Simulation summary

We ran PBE+D3(BJ) on H2Sb2TiO6 (#164) (using the H2Sb2ZrO6 cell parameters) (remark: doubtful) and found that its hole eff. mass (directional harmonic avg.) is 2.576 mₑ.

We ran rev-vdW-DF2 on orthorhombic PdS2 ((001) plane strained biaxially by -1%) and found that its electronic density of states near the Fermi level (within about 0.4 eV) is 0.122 states/eV per atom, its strain energy per atom is 1.427 meV per atom and its mean biaxial stress (tension positive) is -1.502 GPa.

We ran r²SCAN on CdZnSn4O10 (#38) ((010) plane strained biaxially by +1%) and found that its lattice parameter a is 10.65 Å, its unit-cell edge length b is 3.900 Å, its unit-cell parameter c is 10.64 Å, its density is 6.110 g/cc, its mean nearest-neighbor separation is 2.035 Å and its minimum distance from Cd to its nearest neighbors is 2.159 Å.

We ran GGA-PBEsol on Hg2BiBr (R-3m) and found that its electronic density of states near the Fermi level (within about 0.2 eV) is 0.476 states/eV per atom and its ⟨vF⟩ is 5.747 10⁵ m/s.